A C atom (bonded to O and 2 C; one of 2 alike) of intact adsorbed acetylacetone (enol) on hydroxyl-covered monoclinic HfO2(001) with a bridging OH density of 7.6 × 10¹⁴ cm⁻² (adsorbed at an areal density of 0.95/nm²) was studied in r²SCAN on r²SCAN+rVV10 geometries (remark: at best metastable, as a reacted form is lower; less sure, as electrons probably drifted into a level that the hole pulls down), where its Bader charge of C (with the core hole, counting its charge) equals -0.31 e and its adsorbate's gain of Bader electrons with the core hole (which overstates the charge transfer) equals 0.17.
Within r²SCAN on r²SCAN+rVV10 geometries, a C atom (bonded to O and S, and to 2 Mo of the surface) of intact adsorbed COS on adsorbate-free Mo (110) facet (adsorbed at an areal density of 0.89/nm²) (remark: partly dissociated, with a bond stretched by over 18%; at best metastable, as a reacted form is lower) is found to have a Bader charge of C (ground state) of 0.10 e, a Bader charge of C (with the core hole, counting its charge) of -0.52 e and an adsorbate's gain of Bader electrons with the core hole (which overstates the charge transfer) of 1.00.
A C atom (bonded to 3 H and N; one of 8 alike) of intact adsorbed Hf(NMe2)4 on clean AlN(10-10) surface (adsorbed at an areal density of 0.59/nm²) was studied in r²SCAN on r²SCAN+rVV10 geometries (remark: partly dissociated, with a bond stretched by over 18%), where its Bader charge of C (ground state) equals 0.39 e, its Bader charge of C (with the core hole, counting its charge) equals -0.74 e, its adsorbate's gain of Bader electrons with the core hole (which overstates the charge transfer) equals 0.21 and its range of the initial-state C 1s shifts over the like atoms (highest less lowest) equals 0.90 eV.
A C atom (in CH3N; bonded to 3 H and N) of the adsorbed product of the step NMe2* → NMe* + CH3* (earlier: NMe2 is adsorbed alone) on adsorbate-free Co (0001) facet (adsorbed at an areal density of 1.19/nm²) was studied in r²SCAN on r²SCAN+rVV10 geometries (remark: the product may have lower forms), where its Bader charge of C (ground state) equals 0.42 e, its Bader charge of C (with the core hole, counting its charge) equals -0.74 e and its adsorbate's gain of Bader electrons with the core hole (which overstates the charge transfer) equals 0.61.
A C atom (in C8H19HfN2O2; bonded to 2 O and C) of the adsorbed product of the step O-Hf(NEtMe)3* + AcOH → O-Hf(NEtMe)2(OAc)* + HNEtMe (earlier: Hf(NEtMe)4 binds at O-H and loses NEtMe as HNEtMe) on OH-terminated α-cristobalite SiO2(101) bearing 4.9 single Si–OH groups per square nanometer (adsorbed at an areal density of 0.61/nm²) was studied in r²SCAN on r²SCAN+rVV10 geometries (remark: the product may have lower forms), where its Bader charge of C (ground state) equals 1.60 e.
A C atom (bonded to 2 H and 2 C; 2.7 Å above the adsorbate-free surface's top heavy atom) of intact adsorbed BuSH on bare cubic TaN(100), distorted (coverage 0.65 per nm²) was studied in r²SCAN on r²SCAN+rVV10 geometries (remark: the thin slab distorts; the surface is metastable, as it has a lower form), where its Bader charge of C (ground state) equals 0.10 e.
Within r²SCAN on r²SCAN+rVV10 geometries, a C atom (in C5H16NSi, which has no bond to the surface; bonded to 3 H and N; one of 2 alike) of reacted SiMe3(NMe2) (turned into C5H16NSi (with H from the slab, with no bond to the surface)) on GaN(0001), with OH on three in four of the top Ga atoms and H2O on the rest (coverage 0.95 per nm²) (remark: the slab has an unscreened polarization field; the surface is metastable, as it has a lower form; other products may be lower) is found to have a Bader charge of C (ground state) of 0.24 e, a Bader charge of C (with the core hole, counting its charge) of -0.81 e, an adsorbate's gain of Bader electrons with the core hole (which overstates the charge transfer) of 0.10 and a range of the initial-state C 1s shifts over the like atoms (highest less lowest) of 0.09 eV.
Within r²SCAN on r²SCAN+rVV10 geometries, a C atom (in C12H29N3Ta; bonded to 3 H and C; one of 7 alike) of the adsorbed product of the step O-H* + Ta(NtBu)(NEt2)3 → O-Ta(NtBu)(NEt2)2* + HNEt2 on surface-hydroxylated (0001) α-Al2O3 (areal density of bridging OH = 15.3 nm⁻²) (adsorbed at an areal density of 0.73/nm²) (remark: the product may have lower forms) is found to have a Bader charge of C (ground state) of 0.02 e, a Bader charge of C (with the core hole, counting its charge) of -1.08 e, an adsorbate's gain of Bader electrons with the core hole (which overstates the charge transfer) of 0.12 and a range of the initial-state C 1s shifts over the like atoms (highest less lowest) of 0.39 eV.
Within r²SCAN on r²SCAN+rVV10 geometries, a C atom (in C4H10N; bonded to 3 H and C; one of 2 alike) of the adsorbed product of the step SiH2(NEt2)2 → SiH2(NEt2)* + NEt2* on clean TiN(100) surface (adsorbed at an areal density of 0.86/nm²) (remark: the program warned about the relaxation's electronic state; the product may have lower forms; the hole is probably overscreened in this small cell) is found to have a Bader charge of C (with the core hole, counting its charge) of -1.11 e and an adsorbate's gain of Bader electrons with the core hole (which overstates the charge transfer) of 0.59.
A C atom (in C2H6In; bonded to 3 H and In; one of 2 alike) of the adsorbed product of the step O-H* + InMe3 → O-InMe2* + CH4 on hydroxylated m-ZrO2(-111) with 2.3 terminal OH, 2.3 bridging OH and 2.3 H2O per nm² (adsorbed at an areal density of 0.75/nm²) was studied in r²SCAN on r²SCAN+rVV10 geometries (remark: the product may have lower forms), where its Bader charge of C (ground state) equals -0.34 e, its Bader charge of C (with the core hole, counting its charge) equals -1.18 e, its adsorbate's gain of Bader electrons with the core hole (which overstates the charge transfer) equals 0.13 and its range of the initial-state C 1s shifts over the like atoms (highest less lowest) equals 0.15 eV.
A C atom (in C6H17N2OZr; bonded to 2 H, N and C; one of 2 alike) of the adsorbed product of the step O-Zr(NEtMe)3* + H2O → O-Zr(NEtMe)2(OH)* + HNEtMe (earlier: Zr(NEtMe)4 binds at O-H and loses NEtMe as HNEtMe) on hydroxyl-terminated hexagonal La2O3(0001) with a surface OH density of 10.0 nm⁻² (adsorbed at an areal density of 0.83/nm²) was studied in r²SCAN on r²SCAN+rVV10 geometries (remark: one of several forms of this termination; the surface is metastable, as it has a lower form; the product may have lower forms), where its Bader charge of C (ground state) equals 0.40 e and its range of the initial-state C 1s shifts over the like atoms (highest less lowest) equals 0.16 eV.
Within r²SCAN on r²SCAN+rVV10 geometries, a C atom (bonded to 3 H and In; one of 3 alike) of intact adsorbed InMe3 on β-Si3N4(0001) surface with 6.0 OH and 6.0 NH groups per nm² (adsorbed at an areal density of 0.67/nm²) (remark: the surface is metastable, as it has a lower form) is found to have a Bader charge of C (ground state) of -0.37 e, a Bader charge of C (with the core hole, counting its charge) of -1.21 e, an adsorbate's gain of Bader electrons with the core hole (which overstates the charge transfer) of 0.07 and a range of the initial-state C 1s shifts over the like atoms (highest less lowest) of 0.37 eV.